Calculated properties

SrRu2Ge2 in I4/mmm, (100) facet, 8.6 Å film | DFT (LDA) | electronic density of states near the Fermi level (within about 0.2 eV) 0.618 states/eV per atom